Computed values

[DFT (PBE)] 6H-SiC [P6_3mc, no. 186], +2.4% (11-20) biaxial strain: hole eff. mass (directional harmonic avg.) = 0.636 m_0 [experiment: SiC (6H, P63mc): hole mass = 1 m_e (p-type, Hall measurements)]